First-principles data

crystal; space group; system; method; calculated band gap [eV]
BN2Sc; P4/mmm, no. 123; at p = 6 GPa; DFT (PBEsol); 0.00